compound; case; functional; remark; result
OH-terminated amorphous HfO₂ (6.7 OH nm⁻²); reaction acetone → acetone* (bound by its C and its O), 1.19 nm² cell; r2SCAN+rVV10; one patch of a glass that a learned potential made; "C–O separation at the saddle point for the bond that forms 1.78 Å; O–Hf separation at the saddle point for the bond that forms 2.11 Å; lower bound on ν_imag of the transition state 206 cm⁻¹"
clean (100)-oriented TiN surface; "reaction C7H5O2* → C7H5O* + O* at a full inhibitor layer of benzoic acid (bound by PhCOOH → C7H5O2* + ½ H2; 5.6 per nm²), 1.78 nm² cell"; r2SCAN+rVV10; -; "d_TS(C–O) of the bond cleaved in the reaction 1.95 Å; lower bound on ν_imag of the transition state 259 cm⁻¹; ZPE correction to E_a -0.08 eV"
bare Pt(111); "reaction C2H3O2* → C2H2O + HO* at a full inhibitor layer of acetic acid (bound by AcOH → C2H3O2* + ½ H2; 7.2 per nm²), 1.67 nm² cell"; r2SCAN+rVV10; the saddle may be that of another motion; "d_TS(C–O) of the bond cleaved in the reaction 2.86 Å; lower bound on ν_imag of the transition state 472 cm⁻¹"